Q: What does r2SCAN give for Pd12Te [#2]?
A: The average Pd Bader charge is -0.04 e and the average Te Bader charge is 0.44 e.

Q: What does r2SCAN give for MgTi [#67]?
A: The average Mg Bader charge is 0.78 e.

Q: What does r2SCAN give for Pa2O4Se [R-3m]?
A: The average Pa Bader charge is 2.89 e, the average O Bader charge is -1.19 e and the average Se Bader charge is -0.99 e.

Task: estimate the r2SCAN result for Cr4SnSe8 [#216].
Answer: average Cr Bader charge 1.24 e, average Sn Bader charge 1.26 e and average Se Bader charge -0.78 e

Task: estimate the r2SCAN result for Pt4Cu3Ga2 [#12].
Answer: average Pt Bader charge -0.65 e, average Cu Bader charge 0.29 e and average Ga Bader charge 0.86 e

Task: estimate the r2SCAN+U+rVV10 result for CuBe2Cl6 [#15].
Answer: average Cu Bader charge 0.99 e, average Be Bader charge 1.72 e and average Cl Bader charge -0.74 e

Q: What does r2SCAN give for Ta8Nb5 [#2]?
A: The average Ta Bader charge is -0.06 e and the average Nb Bader charge is 0.09 e.

Task: estimate the r2SCAN result for Ni5RhGe2 [#55].
Answer: average Ni Bader charge -0.02 e, average Rh Bader charge -0.46 e and average Ge Bader charge 0.29 e

Task: estimate the r2SCAN result for SrMg2GaGe [#107].
Answer: average Sr Bader charge 1.37 e, average Mg Bader charge 1.42 e, average Ga Bader charge -1.99 e and average Ge Bader charge -2.23 e

Task: estimate the r2SCAN+rVV10 result for RbTlSb [#12].
Answer: average Rb Bader charge 0.74 e, average Tl Bader charge -0.03 e and average Sb Bader charge -0.71 e

Task: estimate the r2SCAN+rVV10 result for C12H20MgN2 [#2].
Answer: average N Bader charge -1.46 e, average H Bader charge 0.01 e, average Mg Bader charge 1.67 e and average C Bader charge 0.09 e

Task: estimate the r2SCAN+rVV10 result for Cr2S2IBr [Pmm2].
Answer: average Cr Bader charge 1.39 e, average S Bader charge -0.92 e, average I Bader charge -0.39 e and average Br Bader charge -0.54 e

Q: What does r2SCAN give for SrTi2Ir2 [I4/mmm]?
A: The average Sr Bader charge is 1.34 e, the average Ti Bader charge is 1.36 e and the average Ir Bader charge is -2.04 e.

Task: estimate the r2SCAN result for Y5As4Se [Immm].
Answer: average Y Bader charge 1.81 e, average As Bader charge -1.89 e and average Se Bader charge -1.50 e

Q: What does r2SCAN give for Ca2Co3Ir2B4 [#69]?
A: The average Ca Bader charge is 1.39 e, the average Co Bader charge is -0.08 e, the average Ir Bader charge is -0.64 e and the average B Bader charge is -0.31 e.

Q: What does r2SCAN give for Y2CuAu3Ga4 [#115]?
A: The average Y Bader charge is 1.80 e, the average Cu Bader charge is -0.28 e, the average Au Bader charge is -1.39 e and the average Ga Bader charge is 0.21 e.

Task: estimate the r2SCAN result for Hf2Ir2Sn [#127].
Answer: average Hf Bader charge 1.77 e, average Ir Bader charge -1.73 e and average Sn Bader charge -0.07 e

Task: estimate the r2SCAN+rVV10 result for vacancy-ordered double perovskite Rb2TeBr6 [#225].
Answer: average Rb Bader charge 0.88 e, average Te Bader charge 1.42 e and average Br Bader charge -0.53 e

Task: estimate the r2SCAN result for Ba2Sn [Fm-3m].
Answer: average Ba Bader charge 1.17 e and average Sn Bader charge -2.33 e

Task: estimate the r2SCAN result for Ti6IrSn [#38].
Answer: average Ti Bader charge 0.77 e, average Ir Bader charge -2.88 e and average Sn Bader charge -1.71 e

Q: What does r2SCAN give for Ag2AlBS4 [#82]?
A: The average Ag Bader charge is 0.44 e, the average Al Bader charge is 2.34 e, the average B Bader charge is 1.64 e and the average S Bader charge is -1.22 e.

Q: What does r2SCAN give for HfTi2Rh [P4/mmm]?
A: The average Hf Bader charge is -0.22 e, the average Ti Bader charge is 0.93 e and the average Rh Bader charge is -1.65 e.

Task: estimate the r2SCAN result for CaY3Zn4 [#123].
Answer: average Ca Bader charge 1.31 e, average Y Bader charge 1.48 e and average Zn Bader charge -1.44 e

Q: What does r2SCAN give for Ba2Mg12Si7 [P-6]?
A: The average Ba Bader charge is 1.20 e, the average Mg Bader charge is 1.53 e and the average Si Bader charge is -2.97 e.

Task: estimate the r2SCAN result for AgGaAl14 [#38].
Answer: average Ag Bader charge -1.01 e, average Ga Bader charge -0.72 e and average Al Bader charge 0.12 e

Q: What does r2SCAN give for Sr3ZnO4 [Cmmm]?
A: The average Sr Bader charge is 1.53 e, the average Zn Bader charge is 1.18 e and the average O Bader charge is -1.44 e.

Task: estimate the r2SCAN result for BaAu5Ga2 [#71].
Answer: average Ba Bader charge 1.39 e, average Au Bader charge -0.51 e and average Ga Bader charge 0.59 e

Task: estimate the r2SCAN+rVV10 result for C10H7F3N2O2 [P21].
Answer: average C Bader charge 0.31 e, average H Bader charge 0.10 e, average O Bader charge -0.48 e, average N Bader charge -0.41 e and average F Bader charge -0.67 e

Q: What does r2SCAN+rVV10 give for RbNa3Tl2I6 [#12]?
A: The average Rb Bader charge is 0.81 e, the average Na Bader charge is 0.87 e, the average Tl Bader charge is 0.59 e and the average I Bader charge is -0.77 e.

Task: estimate the r2SCAN result for LaCoGaN [#129].
Answer: average La Bader charge 1.75 e, average Co Bader charge -0.27 e, average Ga Bader charge 0.09 e and average N Bader charge -1.57 e

Task: estimate the r2SCAN+U result for VOF2 [#9].
Answer: average V Bader charge 2.29 e, average O Bader charge -0.88 e and average F Bader charge -0.71 e

Task: estimate the r2SCAN+U result for NiMnF6 [#148].
Answer: average Ni Bader charge 1.58 e, average Mn Bader charge 2.29 e and average F Bader charge -0.65 e